Computed values

TASK on r2SCAN geometries gives SnO2 (P42/mnm) with Pb on 6.25% of the Sn sites (1.7×10²¹ cm⁻³) (periodic array of neutral dopants, at the undoped r2SCAN lattice, no spin-orbit coupling) (remark: not checked against measurements) a ΔE of the lowest split CBM level (doped minus undoped) of -0.276 eV, a spectral weight of the lowest sublevel of the split CBM of 91 %, a dopant-induced shift of the second-lowest CBM sublevel of 1.965 eV and a Bloch spectral weight of the next-to-lowest level of the split CB edge of 7 %. HSE06 on r2SCAN geometries gives SiGe:C (F-43m, N_C = 8.7×10²⁰ cm⁻³, 3.7% of Si sites) (neutral dopants arranged periodically in an ordered alloy, fixed undoped r2SCAN cell, without spin-orbit interaction) (remark: not checked against measurements) a ΔE of the lowest split CBM level (doped minus undoped) of -0.006 eV, a spectral weight of the lowest sublevel of the split CBM of 85 %, a dopant-induced shift of the second-lowest CBM sublevel of 0.092 eV and a Bloch spectral weight of the next-to-lowest level of the split CB edge of 13 %. r2SCAN gives Ga-substituted 3C-SiC (F-43m, 1.56% of the C sublattice, dopant concentration 7.6×10²⁰ cm⁻³) (periodic dopants in charge state q = 0, undoped lattice parameters from r2SCAN, w/o SOC) (remark: not checked against measurements) a ΔE on doping of the lowest split CBM level (minority spin) of -0.060 eV, a spectral weight, lowest split CBM level (minority spin) of 32 %, a doping-induced conduction-band-edge shift ΔE_c for the second-lowest split component (minority spin) of 0.059 eV and a spectral weight of the second-lowest CBM-derived level (minority spin) of 66 %. LAK on r2SCAN geometries predicts that P-substituted 4H-SiC (P63mc, 2.78% of Si atoms replaced, dopant density 1.3×10²¹ cm⁻³) (dopants: neutral and periodic, site: quasi-cubic, neighbors: 4 C, lattice: undoped r2SCAN, site symmetry: 3m, SOC: off) (remark: not checked against measurements; another form is close in energy, and other methods may prefer it) has a ΔE of the lowest split CBM level (doped minus undoped) of -0.100 eV, a spectral weight of the lowest sublevel of the split CBM of 87 %, a dopant-induced shift of the second-lowest CBM sublevel of 0.040 eV and a Bloch spectral weight of the next-to-lowest level of the split CB edge of 11 %. HSE06 on r2SCAN geometries gives the P6₃mc phase of ZnO with 2.08% of its zinc atoms replaced by tantalum (8.8×10²⁰ cm⁻³) (periodic dopant array, charge state q = 0, cell fixed to the undoped r2SCAN lattice, local symmetry 3m, no SOC) (remark: not checked against measurements; its carriers are neither clearly free nor bound; the conduction band edge is ill-defined) a ΔE of the lowest split CBM level (doped minus undoped) of -0.996 eV, a spectral weight of the lowest sublevel of the split CBM of 38 %, a dopant-induced shift of the second-lowest CBM sublevel of 0.524 eV and a Bloch spectral weight of the next-to-lowest level of the split CB edge of 57 %. HSE06 on r2SCAN geometries gives N-substituted 3C-SiC (F-43m, 1.56% of the C sublattice, dopant concentration 7.6×10²⁰ cm⁻³) (periodic dopants in charge state q = 0, undoped lattice parameters from r2SCAN, w/o SOC) (remark: not checked against measurements) a ΔE of the lowest split CBM level (doped minus undoped) of -0.150 eV, a spectral weight of the lowest sublevel of the split CBM of 33 %, a dopant-induced shift of the second-lowest CBM sublevel of -0.026 eV and a Bloch spectral weight of the next-to-lowest level of the split CB edge of 67 %. r2SCAN predicts that Sb-substituted 4H-SiC (P63mc, 6.25% of C atoms replaced, dopant density 3.0×10²¹ cm⁻³) (periodically repeated neutral dopants, h site coordinated by 4 Si, r2SCAN lattice constants of the pristine host, site symmetry 3m, no SOC) (remark: not checked against measurements; another form is close in energy, and other methods may prefer it; the conduction band edge is ill-defined) has a doping-induced shift of the lowest sublevel of the split conduction band edge (majority spin) of -2.682 eV, a spectral weight of the lowest majority-spin level of the split conduction band minimum of 7 %, a ΔE on doping (2nd-lowest sublevel of the split CB edge, majority spin) of -0.347 eV, a spectral weight of the second-lowest level into which the conduction band edge splits (majority spin) of 15 %, a shift on doping of the third-lowest level into which the conduction band edge splits (majority spin) of 0.094 eV and a spectral weight of the third-lowest level into which the conduction band edge splits (majority spin) of 34 %. LAK on r2SCAN geometries predicts that Bi-substituted 4H-SiC (P63mc, 6.25% of Si atoms replaced, dopant density 3.0×10²¹ cm⁻³) (dopants: neutral and periodic, site: quasi-cubic, neighbors: 4 C, lattice: undoped r2SCAN, site symmetry: 3m, SOC: off) (remark: not checked against measurements; another form is close in energy, and other methods may prefer it; its carriers are neither clearly free nor bound; the conduction band edge is ill-defined) has a ΔE of the lowest split CBM level (doped minus undoped) of -1.030 eV, a spectral weight of the lowest sublevel of the split CBM of 12 %, a dopant-induced shift of the second-lowest CBM sublevel of -0.172 eV, a Bloch spectral weight of the next-to-lowest level of the split CB edge of 63 %, a dopant-induced energy shift of the third-lowest level arising from conduction-band-edge splitting of -0.035 eV and a spectral weight of the third-lowest level into which the conduction band edge splits of 14 %. r2SCAN gives c-Ge (Fd-3m) at a substitutional Te doping level of 6.8×10²⁰ cm⁻³ (atomic fraction 1.56%) (non-SOC calculation, ordered array of neutral impurities, host at its undoped r2SCAN lattice constants, conduction band edge defined at L) (remark: not checked against measurements) a ΔE of the lowest split CBM level (doped minus undoped) of -0.389 eV, a spectral weight of the lowest sublevel of the split CBM of 17 %, a dopant-induced shift of the second-lowest CBM sublevel of -0.051 eV and a Bloch spectral weight of the next-to-lowest level of the split CB edge of 74 %. r2SCAN predicts that Ga-doped 3C-SiC (F-43m) with 6.25% of the C sites substituted (3.0×10²¹ cm⁻³) (periodic dopants in charge state q = 0, undoped lattice parameters from r2SCAN, w/o SOC) (remark: not checked against measurements; its carriers are neither clearly free nor bound) has a ΔE of the lowest split CBM level (doped minus undoped) of -0.297 eV, a spectral weight of the lowest sublevel of the split CBM of 30 %, a dopant-induced shift of the second-lowest CBM sublevel of 0.238 eV and a Bloch spectral weight of the next-to-lowest level of the split CB edge of 65 %. TASK on r2SCAN geometries predicts that 4H-SiC (P63mc) with Te on 2.78% of the C sites (1.3×10²¹ cm⁻³) (periodic array of neutral dopants, site beside 4 Si (hexagonal), at the undoped r2SCAN lattice, site symmetry m, no spin-orbit coupling) (remark: not checked against measurements; another form is close in energy, and other methods may prefer it; the conduction band edge is ill-defined) has a ΔE of the lowest split CBM level (doped minus undoped) of -0.902 eV, a spectral weight of the lowest sublevel of the split CBM of 31 %, a dopant-induced shift of the second-lowest CBM sublevel of -0.055 eV, a Bloch spectral weight of the next-to-lowest level of the split CB edge of 50 %, a dopant-induced energy shift of the third-lowest level arising from conduction-band-edge splitting of 0.412 eV and a spectral weight of the third-lowest level into which the conduction band edge splits of 9 %. LAK on r2SCAN geometries predicts that As-doped Si₃Ge (P-4m2, 1.5×10²¹ cm⁻³, 12.5% of Ge sites substituted) (neutral dopants arranged periodically in an ordered alloy, fixed undoped r2SCAN cell, without spin-orbit interaction) (remark: not checked against measurements) has a ΔE of the lowest split CBM level (doped minus undoped) of -0.218 eV, a spectral weight of the lowest sublevel of the split CBM of 90 %, a dopant-induced shift of the second-lowest CBM sublevel of 0.202 eV and a Bloch spectral weight of the next-to-lowest level of the split CB edge of 8 %. TASK on r2SCAN+rVV10 geometries predicts that 2H-WSe₂:N (P63/mmc, [N] = 6.7×10²⁰ cm⁻³, 2.08% of Se sites) (neutral dopants periodically arranged in the layered bulk, cell fixed to the undoped r2SCAN+rVV10 one, spin-orbit interaction omitted) (remark: not checked against measurements; its carriers are neither clearly free nor bound) has a ΔE on doping of the lowest split CBM level (minority spin) of 0.004 eV, a spectral weight, lowest split CBM level (minority spin) of 40 %, a doping-induced conduction-band-edge shift ΔE_c for the second-lowest split component (minority spin) of 0.104 eV and a spectral weight of the second-lowest CBM-derived level (minority spin) of 45 %. r2SCAN gives In-doped 3C-SiC (F-43m) with 3.12% of the C sites substituted (1.5×10²¹ cm⁻³) (periodic dopants in charge state q = 0, undoped lattice parameters from r2SCAN, w/o SOC) (remark: not checked against measurements) a ΔE on doping of the lowest split CBM level (minority spin) of -0.241 eV, a spectral weight, lowest split CBM level (minority spin) of 29 %, a doping-induced conduction-band-edge shift ΔE_c for the second-lowest split component (minority spin) of 0.185 eV and a spectral weight of the second-lowest CBM-derived level (minority spin) of 64 %. LAK on r2SCAN+rVV10 geometries gives Nb-doped 2H-MoSe₂ (P63/mmc, 12.5% of Mo sites substituted, 2.0×10²¹ cm⁻³) (neutral dopants periodically arranged in the layered bulk, cell fixed to the undoped r2SCAN+rVV10 one, spin-orbit interaction omitted) (remark: not checked against measurements) a ΔE on doping of the lowest split CBM level (minority spin) of 0.090 eV, a spectral weight, lowest split CBM level (minority spin) of 82 %, a doping-induced conduction-band-edge shift ΔE_c for the second-lowest split component (minority spin) of 0.200 eV and a spectral weight of the second-lowest CBM-derived level (minority spin) of 11 %. TASK on r2SCAN+rVV10 geometries predicts that 2H-MoSe2 (P63/mmc) with V on 12.5% of the Mo sites (2.0×10²¹ cm⁻³) (bulk layered crystal, periodic array of neutral dopants, at the undoped r2SCAN+rVV10 lattice, no spin-orbit coupling) (remark: not checked against measurements) has a ΔE on doping of the lowest split CBM level (minority spin) of 0.095 eV, a spectral weight, lowest split CBM level (minority spin) of 75 %, a doping-induced conduction-band-edge shift ΔE_c for the second-lowest split component (minority spin) of 0.229 eV and a spectral weight of the second-lowest CBM-derived level (minority spin) of 16 %. LAK on r2SCAN geometries predicts that InP:Ge (F-43m, N_Ge = 3.1×10²⁰ cm⁻³, 1.56% of In sites) (ordered doping with neutral centers, lattice parameters constrained to undoped r2SCAN+rVV10 values, excluding spin-orbit coupling) (remark: not checked against measurements; its carriers are neither clearly free nor bound; the conduction band edge is ill-defined) has a doping-induced shift of the lowest sublevel of the split conduction band edge (majority spin) of -0.235 eV, a spectral weight of the lowest majority-spin level of the split conduction band minimum of 55 %, a ΔE on doping (2nd-lowest sublevel of the split CB edge, majority spin) of 0.197 eV and a spectral weight of the second-lowest level into which the conduction band edge splits (majority spin) of 44 %. HSE06 on r2SCAN geometries gives In2O3 (Ia-3) with Sb on 6.25% of the In sites (1.9×10²¹ cm⁻³) (periodic array of neutral dopants, site beside 6 O, at the undoped r2SCAN lattice, no spin-orbit coupling) (remark: not checked against measurements; the conduction band edge is ill-defined) a ΔE of the lowest split CBM level (doped minus undoped) of -1.021 eV, a spectral weight of the lowest sublevel of the split CBM of 68 %, a dopant-induced shift of the second-lowest CBM sublevel of 1.332 eV and a Bloch spectral weight of the next-to-lowest level of the split CB edge of 30 %. TASK on r2SCAN geometries predicts that the 4H polytype of SiC (P6₃mc) in which tin occupies 1.56% of the carbon sites (7.6×10²⁰ dopants per cm³) (periodically repeated neutral dopants, h site coordinated by 4 Si, r2SCAN lattice constants of the pristine host, site symmetry 3m, no SOC) (remark: not checked against measurements; another form is close in energy, and other methods may prefer it) has a ΔE of the lowest split CBM level (doped minus undoped) of -0.223 eV, a spectral weight of the lowest sublevel of the split CBM of 29 %, a dopant-induced shift of the second-lowest CBM sublevel of 0.034 eV and a Bloch spectral weight of the next-to-lowest level of the split CB edge of 65 %. LAK on r2SCAN geometries predicts that c-Ge (Fd-3m) at a substitutional Pb doping level of 6.8×10²⁰ cm⁻³ (atomic fraction 1.56%) (non-SOC calculation, ordered array of neutral impurities, host at its undoped r2SCAN lattice constants, conduction band edge defined at L) (remark: not checked against measurements) has a ΔE of the lowest split CBM level (doped minus undoped) of -0.006 eV, a spectral weight of the lowest sublevel of the split CBM of 89 %, a dopant-induced shift of the second-lowest CBM sublevel of 0.074 eV and a Bloch spectral weight of the next-to-lowest level of the split CB edge of 9 %. TASK on r2SCAN geometries predicts that SiGe (F-43m) with Bi on 3.12% of the Ge sites (7.3×10²⁰ cm⁻³) (ordered alloy, periodic array of neutral dopants, at the undoped r2SCAN lattice, no spin-orbit coupling) (remark: not checked against measurements) has a ΔE of the lowest split CBM level (doped minus undoped) of -0.119 eV, a spectral weight of the lowest sublevel of the split CBM of 84 %, a dopant-induced shift of the second-lowest CBM sublevel of 0.042 eV and a Bloch spectral weight of the next-to-lowest level of the split CB edge of 8 %. LAK on r2SCAN geometries gives P-substituted 3C-SiC (F-43m, 0.926% of the C sublattice, dopant concentration 4.5×10²⁰ cm⁻³) (periodic dopants in charge state q = 0, undoped lattice parameters from r2SCAN, w/o SOC) (remark: not checked against measurements) a ΔE of the lowest split CBM level (doped minus undoped) of -0.131 eV, a spectral weight of the lowest sublevel of the split CBM of 33 %, a dopant-induced shift of the second-lowest CBM sublevel of -0.020 eV and a Bloch spectral weight of the next-to-lowest level of the split CB edge of 67 %. r2SCAN predicts that Te-doped Si₃Ge (P-4m2, 1.5×10²¹ cm⁻³, 12.5% of Ge sites substituted) (neutral dopants arranged periodically in an ordered alloy, fixed undoped r2SCAN cell, without spin-orbit interaction) (remark: not checked against measurements) has a ΔE of the lowest split CBM level (doped minus undoped) of -0.530 eV, a spectral weight of the lowest sublevel of the split CBM of 79 %, a dopant-induced shift of the second-lowest CBM sublevel of 0.239 eV and a Bloch spectral weight of the next-to-lowest level of the split CB edge of 18 %. LAK on r2SCAN+rVV10 geometries gives Br-doped 2H-MoSe₂ (P63/mmc, 6.25% of Se sites substituted, 2.0×10²¹ cm⁻³) (neutral dopants periodically arranged in the layered bulk, cell fixed to the undoped r2SCAN+rVV10 one, spin-orbit interaction omitted) (remark: not checked against measurements; its carriers are neither clearly free nor bound; the conduction band edge is ill-defined) a doping-induced shift of the lowest sublevel of the split conduction band edge (majority spin) of -0.611 eV, a spectral weight of the lowest majority-spin level of the split conduction band minimum of 17 %, a ΔE on doping (2nd-lowest sublevel of the split CB edge, majority spin) of -0.186 eV, a spectral weight of the second-lowest level into which the conduction band edge splits (majority spin) of 53 %, a shift on doping of the third-lowest level into which the conduction band edge splits (majority spin) of 0.146 eV and a spectral weight of the third-lowest level into which the conduction band edge splits (majority spin) of 14 %. TASK on r2SCAN geometries predicts that 4H-SiC (P63mc) with Ge on 2.08% of the C sites (1.0×10²¹ cm⁻³) (periodic array of neutral dopants, site beside 4 Si (quasi-cubic), at the undoped r2SCAN lattice, site symmetry 3m, no spin-orbit coupling) (remark: not checked against measurements; another form is close in energy, and other methods may prefer it) has a ΔE of the lowest split CBM level (doped minus undoped) of -0.068 eV, a spectral weight of the lowest sublevel of the split CBM of 23 %, a dopant-induced shift of the second-lowest CBM sublevel of -0.009 eV, a Bloch spectral weight of the next-to-lowest level of the split CB edge of 58 %, a dopant-induced energy shift of the third-lowest level arising from conduction-band-edge splitting of 0.130 eV and a spectral weight of the third-lowest level into which the conduction band edge splits of 9 %. LAK on r2SCAN geometries predicts that Sn-substituted ZnO (P63mc, Zn-site dopant fraction 2.78%, dopant concentration 1.2×10²¹ cm⁻³) (periodic dopants in charge state q = 0, undoped lattice parameters from r2SCAN, w/o SOC) (remark: not checked against measurements; the conduction band edge is ill-defined) has a ΔE of the lowest split CBM level (doped minus undoped) of -0.463 eV, a spectral weight of the lowest sublevel of the split CBM of 79 %, a dopant-induced shift of the second-lowest CBM sublevel of 1.155 eV and a Bloch spectral weight of the next-to-lowest level of the split CB edge of 20 %. HSE06 on r2SCAN+rVV10 geometries predicts that 2H-MoS2 (P63/mmc) with V on 12.5% of the Mo sites (2.3×10²¹ cm⁻³) (bulk layered crystal, periodic array of neutral dopants, at the undoped r2SCAN+rVV10 lattice, no spin-orbit coupling) (remark: not checked against measurements) has a ΔE of the lowest split CBM level (doped minus undoped) of 0.104 eV, a spectral weight of the lowest sublevel of the split CBM of 74 %, a dopant-induced shift of the second-lowest CBM sublevel of 0.180 eV and a Bloch spectral weight of the next-to-lowest level of the split CB edge of 23 %. r2SCAN gives N-substituted 3C-SiC (F-43m, 1.56% of the Si sublattice, dopant concentration 7.6×10²⁰ cm⁻³) (periodic dopant array, charge state q = 0, cell fixed to the undoped r2SCAN lattice, local symmetry 3m, no SOC) (remark: not checked against measurements) a ΔE on doping of the lowest split CBM level (minority spin) of -0.006 eV, a spectral weight, lowest split CBM level (minority spin) of 28 %, a doping-induced conduction-band-edge shift ΔE_c for the second-lowest split component (minority spin) of 0.069 eV and a spectral weight of the second-lowest CBM-derived level (minority spin) of 66 %. r2SCAN predicts that the 4H polytype of SiC (P6₃mc) in which bismuth occupies 1.56% of the silicon sites (7.6×10²⁰ dopants per cm³) (dopants: neutral and periodic, site: quasi-cubic, neighbors: 4 C, lattice: undoped r2SCAN, site symmetry: 3m, SOC: off) (remark: not checked against measurements; another form is close in energy, and other methods may prefer it; its carriers are neither clearly free nor bound; the conduction band edge is ill-defined) has a ΔE of the lowest split CBM level (doped minus undoped) of -0.456 eV, a spectral weight of the lowest sublevel of the split CBM of 11 %, a dopant-induced shift of the second-lowest CBM sublevel of -0.045 eV, a Bloch spectral weight of the next-to-lowest level of the split CB edge of 65 %, a dopant-induced energy shift of the third-lowest level arising from conduction-band-edge splitting of 0.053 eV and a spectral weight of the third-lowest level into which the conduction band edge splits of 18 %. r2SCAN predicts that SnO2 (P42/mnm) with W on 6.25% of the Sn sites (1.7×10²¹ cm⁻³) (periodic array of neutral dopants, at the undoped r2SCAN lattice, no spin-orbit coupling) (remark: not checked against measurements; dopant states pin the Fermi level, so the carrier count is an estimate) has a doping-induced shift of the lowest sublevel of the split conduction band edge (majority spin) of -0.164 eV, a spectral weight of the lowest majority-spin level of the split conduction band minimum of 15 %, a ΔE on doping (2nd-lowest sublevel of the split CB edge, majority spin) of 0.169 eV and a spectral weight of the second-lowest level into which the conduction band edge splits (majority spin) of 81 %. LAK on r2SCAN geometries gives GaAs (F-43m) with C on 3.12% of the Ga sites (6.9×10²⁰ cm⁻³) (periodic array of neutral dopants, at the undoped r2SCAN lattice, no spin-orbit coupling) (remark: not checked against measurements; the conduction band edge is ill-defined) a ΔE of the lowest split CBM level (doped minus undoped) of -0.878 eV, a spectral weight of the lowest sublevel of the split CBM of 28 %, a dopant-induced shift of the second-lowest CBM sublevel of 0.121 eV and a Bloch spectral weight of the next-to-lowest level of the split CB edge of 62 %. HSE06 on r2SCAN geometries predicts that c-Ge (Fd-3m) at a substitutional Te doping level of 8.1×10²⁰ cm⁻³ (atomic fraction 1.85%) (non-SOC calculation, ordered array of neutral impurities, host at its undoped r2SCAN lattice constants, conduction band edge defined at L) (remark: not checked against measurements) has a ΔE of the lowest split CBM level (doped minus undoped) of -0.273 eV, a spectral weight of the lowest sublevel of the split CBM of 82 %, a dopant-induced shift of the second-lowest CBM sublevel of 0.320 eV and a Bloch spectral weight of the next-to-lowest level of the split CB edge of 17 %.